Crystal & Symmetry & System & Theory & Remark & Magnetization M [μB/atom] \\
\hline
Ni$_{2}$Fr$_{2}$Br$_{3}$Cl$_{3}$ & R$\bar{3}$m & - & HSE06 & - & 0.40 \\
Gd$_{4}$GeAsSe$_{2}$ & P2/m & - & PBEsol & - & 3.48 \\
FeCo2Ni & I4/mmm & - & r2SCAN & - & 1.78 \\
Fe5Sn7 & I4mm & - & r2SCAN & - & 1.03 \\
Ni$_{2}$Co$_{7}$ intermetallic & Immm & - & optPBE-vdW & - & 1.39 \\
hexagonal Nd$_{2}$O$_{3}$ & - & - & PBEsol0 & - & 1.20 \\
KCdCrBr6 & P312 & +1% biaxial strain in the (0001) plane, other dimensions held & HLE17 & - & 0.33 \\
Co$_{2}$NiPtAl$_{4}$ intermetallic & Pmm2 & - & r2SCAN & - & 0.24 \\
Ti$_{5}$Rh$_{4}$Co intermetallic & P4/mmm & - & rMS-RPBEl & doubtful & 0.08 \\
Ti$_{2}$Ag intermetallic & Cmcm & - & HISS & - & 0.73 \\
Mn5Ga & Cmmm & - & PBEsol & - & 0.56 \\
Al$_{4}$Ni$_{4}$Ru$_{3}$FeMn$_{4}$ & P$\bar{4}$3m & - & r2SCAN & - & 1.02 \\